Simulation summary

When Li2FeCl4 (Cmmm) is calculated with r2SCAN+rVV10, the highest spin magnetic moment among all atomic sites is 3.524 Bohr magnetons.